Task: estimate the HSE06 result for Bi6O5F8 in P2_1/c.
Answer: theoretical least direct gap 4.40 eV

Q: What does HSE06 give for As2Te2S in R-3m?
A: The theoretical least direct gap is 1.09 eV and the theoretical band gap with spin-orbit coupling is 0.83 eV.

Task: estimate the HSE06 result for CaBi6O20P4 in P-1.
Answer: theoretical least direct gap 5.03 eV

Task: estimate the HSE06 result for 6H hexagonal perovskite Ta2SrBa3O9.
Answer: theoretical least direct gap 5.85 eV, density 6.73 g/cm³ and energy above competing phases -26 meV/atom

Q: What does HSE06 give for CdSiN2 in Pna2_1?
A: The theoretical least direct gap is 3.39 eV.

Task: estimate the HSE06 result for HfDy2O5 in P-1 (remark: 4f levels left out).
Answer: theoretical least direct gap 5.70 eV

Task: estimate the HSE06 result for zincospiroffite (Zn2Te3O8).
Answer: theoretical least direct gap 4.75 eV

Task: estimate the HSE06 result for sodium hexachlorohafnate in R-3.
Answer: theoretical least direct gap 5.57 eV and theoretical band gap with spin-orbit coupling 5.45 eV

Q: What does HSE06 give for cubic antiperovskite Sr3AsN?
A: The theoretical least direct gap is 1.22 eV and the theoretical band gap with spin-orbit coupling is 1.19 eV.

Q: What does HSE06 give for VMg2O3 in I4/mmm?
A: The theoretical least direct gap is 3.71 eV, the density is 4.28 g/cm³ and the energy above competing phases is 12 meV/atom.

Task: estimate the r2SCAN result for LuSeO3F in P-1 (non-spin-polarized).
Answer: theoretical least direct gap 4.68 eV

Q: What does HSE06 give for PtGeS in Pca2_1?
A: The theoretical least direct gap is 2.00 eV, the theoretical band gap with spin-orbit coupling is 1.45 eV, the density is 9.83 g/cm³ and the energy above competing phases is -172 meV/atom.

Task: estimate the HSE06 result for Cd3Hg2SeS4 in I-4m2.
Answer: theoretical least direct gap 1.04 eV and theoretical band gap with spin-orbit coupling 0.98 eV

Task: estimate the HSE06 result for SrBa2I6 in P-62m.
Answer: theoretical least direct gap 3.70 eV and theoretical band gap with spin-orbit coupling 3.34 eV

Q: What does HSE06 give for MgFe2PdO6 in R3?
A: The theoretical least direct gap is 2.72 eV.

Task: estimate the r²SCAN+U result for WCrBa2O6 in I4/mmm.
Answer: theoretical least direct gap 0.82 eV

Experiment gives BiTeBr (P3m1) a smallest direct gap of 0.5 eV (295 K, absorption edge), an optical gap of 0.55 eV (E parallel to c) and a density of 6.65 g/cm³.
Q: What does HSE06+D3 give for bismuth tellurobromide in P3m1?
A: The theoretical least direct gap is 1.59 eV, the theoretical band gap with spin-orbit coupling is 0.49 eV, the density is 7.00 g/cm³ and the energy above competing phases is -21 meV/atom.

Q: What does HSE06 give for Ta2TiZnO8 in P2?
A: The theoretical least direct gap is 4.55 eV and the theoretical band gap with spin-orbit coupling is 4.46 eV.

Task: estimate the HSE06 result for Sc2Ti2O7 in Fd-3m.
Answer: theoretical least direct gap 4.08 eV, density 4.23 g/cm³ and energy above competing phases 102 meV/atom

Task: estimate the HSE06 result for BiCsCl4 in Cmc2_1.
Answer: theoretical least direct gap 2.70 eV

Task: estimate the HSE06 result for GaInCdO4 in Cmcm.
Answer: theoretical least direct gap 2.40 eV and theoretical band gap with spin-orbit coupling 2.34 eV

Q: What does HSE06 give for Ga4V2O9 in C2/m?
A: The theoretical least direct gap is 3.28 eV, the density is 5.41 g/cm³ and the energy above competing phases is 4 meV/atom.

Q: What does HSE06 give for BaSiTeO6 in P312?
A: The theoretical least direct gap is 5.50 eV.

Task: estimate the HSE06 result for Bi4Te5S in Cm.
Answer: theoretical least direct gap 0.71 eV and theoretical band gap with spin-orbit coupling 0.00 eV